Relaxed structures from a DFT study of the gas-phase protolysis Mo((CH3)3CN)2(N(CH3)2)2 + CH3OH → Mo((CH3)3CN)2(N(CH3)2)(CH3O) + HN(CH3)2

They can include metastable forms and fragments. Learned potentials proposed many of the starting structures.

A free molecule (11 C, 27 H, 1 Mo, 3 N and 1 O atoms, singlet), relaxed in ωB97X-D3(BJ):
43
pbc="F F F"
Mo 0.13 -1.093 -0.191
C -0.108 2.192 -1.994
H -0.456 3.147 -2.419
H 0.51 2.406 -1.11
H 0.523 1.684 -2.74
C -1.298 1.302 -1.611
C -2.158 1.003 -2.848
H -1.555 0.502 -3.621
H -2.996 0.341 -2.583
H -2.568 1.934 -3.273
C -2.147 1.972 -0.521
H -2.558 2.929 -0.88
H -1.537 2.164 0.374
H -2.984 1.318 -0.232
N -0.804 0.045 -1.094
C 2.818 -0.048 2.677
H 2.067 -0.45 3.374
H 3.446 -0.881 2.326
H 3.455 0.666 3.223
C 2.129 0.638 1.487
C 1.221 1.771 1.984
H 0.727 2.266 1.136
H 0.441 1.37 2.65
H 1.803 2.525 2.538
C 3.178 1.177 0.504
H 3.824 1.922 0.995
H 2.686 1.652 -0.358
H 3.807 0.356 0.13
N 1.329 -0.354 0.807
C -0.732 -2.529 2.28
H -1.199 -1.944 3.096
H 0.358 -2.486 2.404
H -1.049 -3.583 2.395
N -1.121 -2.015 0.978
C -2.558 -2.058 0.77
H -2.932 -3.097 0.831
H -3.09 -1.464 1.538
H -2.816 -1.657 -0.219
C 0.419 -2.736 -2.6
H 0.205 -1.898 -3.287
H -0.529 -3.275 -2.41
H 1.112 -3.434 -3.1
O 1.009 -2.277 -1.404

The products' complex (13 C, 34 H, 1 Mo, 4 N and 1 O atoms, singlet), relaxed in ωB97X-D3(BJ):
53
pbc="F F F"
Mo -0.069 -0.585 -0.15
C 1.531 1.205 2.899
H 1.119 0.348 3.452
H 0.705 1.895 2.673
H 2.257 1.724 3.545
C 2.208 0.729 1.604
C 2.806 1.922 0.843
H 3.607 2.395 1.434
H 2.036 2.679 0.636
H 3.231 1.589 -0.116
C 3.315 -0.285 1.935
H 2.889 -1.166 2.439
H 3.818 -0.621 1.017
H 4.068 0.167 2.6
N 1.211 0.085 0.787
C -1.117 2.895 0.252
H -1.935 2.532 0.893
H -1.241 3.98 0.101
H -0.169 2.718 0.778
C -1.122 2.148 -1.088
C -2.463 2.365 -1.805
H -2.632 3.435 -2.009
H -2.478 1.822 -2.763
H -3.293 1.992 -1.185
C 0.035 2.623 -1.978
H 0.035 2.068 -2.929
H 0.997 2.442 -1.478
H -0.053 3.7 -2.199
N -0.967 0.728 -0.849
C -2.595 -1.219 1.433
H -2.863 -0.712 2.382
H -3.119 -2.199 1.433
H -2.998 -0.606 0.614
N -1.162 -1.367 1.306
C -0.571 -1.961 2.486
H -1.003 -2.961 2.692
H 0.512 -2.089 2.359
H -0.74 -1.339 3.39
C -1.582 -1.753 -2.87
H -0.568 -1.942 -3.247
H -1.811 -0.688 -3.013
H -2.306 -2.369 -3.436
N -1.602 -2.052 -1.437
C -1.362 -3.469 -1.16
H -1.436 -3.641 -0.076
H -2.077 -4.129 -1.685
H -0.341 -3.715 -1.483
C 2.401 -1.498 -1.592
H 2.933 -1.921 -0.72
H 2.744 -0.455 -1.722
H 2.71 -2.069 -2.488
O 1.01 -1.58 -1.441
H -2.507 -1.792 -1.064
